First-principles data

According to DFT-r2SCAN, BaHgPa2O7 [I-4m2] has a nearest neighbours (Pa–O) of 2.10 Å, a nearest neighbours (Hg–O) of 2.30 Å and a nearest neighbours (Ba–O) of 2.88 Å.
According to DFT-r2SCAN, Ba5BiGa2 [No. 140] has a volume of 41.5 Å³/atom.
At the DFT-r2SCAN level, Li8NbO6 [No. 2] shows a gap slope with pressure of -12.6 meV/GPa, a computed gap slope with log volume of 1.32 eV, a computed least direct gap slope with log volume of 1.00 eV, a log moment slope with log volume of 0.21 and a hydrostatic bulk modulus of 105 GPa.
At the DFT-r2SCAN level, Ag4LaY [No. 65] shows a states at the Fermi level per eV per atom of its element (La 5d) of 0.84, a states at the Fermi level per eV per atom of its element (La 4f) of 0.087, a states at the Fermi level per eV per atom of its element (Y 4d) of 0.71 and a states at the Fermi level per eV per atom of its element (Ag 4d) of 0.028.
At the DFT-r2SCAN level, In4MgY5 [No. 123] shows a unscreened plasma energy of free electrons of 2.94 eV, a least unscreened plasma energy over polarisations of 2.08 eV, a lowest plasmon of 12.33 eV, a plasmonic quality −ε1/ε2 at 633 nm of 0.15, a sunlight absorbed by an opaque piece of 40 % and a daylight through a 10 nm film of 20 %.
According to DFT-HSE06, Fe4P12Sr [No. 204] has a sizes of the largest moments within atomic spheres (Fe) of 0.66 μB.
At the r2SCAN+rVV10 shifted to the HSE06 gap level, AsBr6CsPb [No. 149] shows a refractive index at long wavelengths of 2.04, an electronic permittivity of 4.18, a refractive index at 589 nm of 2.16, a birefringence at long wavelengths of 0.036, a birefringence at 589 nm of 0.048 and a Abbe number of 12.
At the DFT-r2SCAN level, Ac2O5Ru [No. 87] shows a nearest neighbours (Ru–O) of 1.92 Å and a nearest neighbours (Ac–O) of 2.49 Å.
According to DFT-r2SCAN, Cu2OSc6 [No. 14] has an electrons outside the atoms per formula unit of 0.68.
According to r2SCAN+rVV10, C13H15NO4Zn [No. 2] has a volume of 8.8 Å³/atom.
At the r2SCAN+U+rVV10 level, AuFe2I8Rb [No. 12] shows an electrons per atom (filled shells, I 5p) of 5.4 and a band centre from the valence band top (filled shells, I 5p) of -2.12 eV.
At the r2SCAN+U shifted to the HSE06 gap level, CuF6Fe [No. 148] shows a refractive index at 589 nm (across c) of 2.00 and a refractive index at 589 nm (along c) of 2.04.
According to r2SCAN+rVV10, Y2IrTe [R3m] has an elastic constant (C11) of 115 GPa, an elastic constant (C12) of 54.4 GPa, an elastic constant (C13) of 60.9 GPa, an elastic constant (C33) of 131 GPa, an elastic constant (C44) of 43.4 GPa and an elastic constant (C14) of -7.4 GPa.
At the DFT-r2SCAN level, La2MnNi9 [No. 65] shows a volume of 14.3 Å³/atom.
At the DFT-r2SCAN level, Nb2RhZn [No. 123] shows a formation energy of -0.28 eV/atom.
At the DFT-r2SCAN level, Heusler Co2GaSc shows a plasma frequency of 3.51 eV, a rms Fermi velocity of 3.91 ×10⁵ m/s and a resistivity times mean free path of 17.3 ×10⁻¹⁶ Ω m².
According to DFT-r2SCAN, Cu6LaY2 [No. 191] has a states at the Fermi level per eV per atom of its element (La 5d) of 1.14, a states at the Fermi level per eV per atom of its element (La 4f) of 0.15, a states at the Fermi level per eV per atom of its element (Y 4d) of 1.03 and a states at the Fermi level per eV per atom of its element (Cu 3d) of 0.079.
At the r2SCAN+U level, FeO24P6V3 [No. 146] shows an electrons per atom (filled shells, Fe 3d) of 5.5, a band centre from the valence band top (filled shells, Fe 3d) of -5.51 eV, an electrons per atom (filled shells, V 3d) of 2.8, a band centre from the valence band top (filled shells, V 3d) of -4.42 eV, an electrons per atom (filled shells, P 3p) of 1.0 and a band centre from the valence band top (filled shells, P 3p) of -5.26 eV.
According to DFT-r2SCAN, Co3CrTi4 [No. 123] has a log moment slope with log volume of 2.08 and a hydrostatic bulk modulus of 152 GPa.
At the DFT-r2SCAN level, VRuGa [I4mm] shows a volume of 13.5 Å³/atom.
At the r2SCAN+rVV10 level, AlSbSe5Sr2 [No. 36] shows a computed band gap of 1.61 eV.
At the DFT-r2SCAN level, Ce2CoRu3 [R-3m] shows a field gradient Vzz (Co) of -3.65 ×10²¹ V/m², a field gradient's asymmetry (Co) of 0.00, a quadrupole coupling size (Co) of 37.1 MHz, a highest NQR line (Co) of 7.95 MHz, a field gradient Vzz (Ru) of 11.0 ×10²¹ V/m² and a field gradient's asymmetry (Ru) of 0.77.
According to DFT-r2SCAN, In4MnRh5 [No. 123] has a log moment slope with log volume of 0.27 and a hydrostatic bulk modulus of 171 GPa.
At the r2SCAN+rVV10 level, AlCdCl6Na [No. 149] shows a field gradient Vzz (Na) of -0.153 ×10²¹ V/m², a field gradient's asymmetry (Na) of 0.00, a quadrupole coupling size (Na) of 0.386 MHz, a highest NQR line (Na) of 0.193 MHz, a field gradient Vzz (Cd) of 2.75 ×10²¹ V/m² and a field gradient's asymmetry (Cd) of 0.00.